Simulation summary

At the PBEsol+DMFT level, In2MnHgF6 (Fm-3m, cubic) shows a largest lasting moment of a d shell in the paramagnet of 2.985 μB and a largest instantaneous moment of a d shell of 3.097 μB. At the PBEsol+DMFT level, CoNi5Al2 (I4/mmm, tetragonal) shows a largest lasting moment of a d shell in the paramagnet of 0.889 μB, a largest instantaneous moment of a d shell of 1.558 μB and a mass enhancement of the quasiparticles of 2.049. At the PBEsol+DMFT level, ilmenite-type MnNiO3 (R-3) shows a largest lasting moment of a d shell in the paramagnet of 2.936 μB and a largest instantaneous moment of a d shell of 3.124 μB. According to PBEsol+DMFT, Y2RuNiZn (Imm2) has a largest lasting moment of a d shell in the paramagnet of 0.061 μB, a largest instantaneous moment of a d shell of 1.446 μB and a mass enhancement of the quasiparticles of 1.127. At the PBEsol+DMFT level, TiV4W (F-43m, cubic) shows a largest lasting moment of a d shell in the paramagnet of 0.207 μB, a largest instantaneous moment of a d shell of 1.873 μB and a mass enhancement of the quasiparticles of 1.183. According to PBEsol+DMFT, TaNi2B2 (I4/mmm, tetragonal) has a largest lasting moment of a d shell in the paramagnet of 0.093 μB, a largest instantaneous moment of a d shell of 1.067 μB and a mass enhancement of the quasiparticles of 1.228. According to PBEsol+DMFT, L12 TiRh3 has a largest lasting moment of a d shell in the paramagnet of 0.072 μB, a largest instantaneous moment of a d shell of 1.555 μB and a mass enhancement of the quasiparticles of 1.145. At the PBEsol+DMFT level, HfCo2Ag (P4/mmm, tetragonal) (lattice parameters set to HfCo2Cu values) shows a largest lasting moment of a d shell in the paramagnet of 0.316 μB, a largest instantaneous moment of a d shell of 1.396 μB and a mass enhancement of the quasiparticles of 1.599.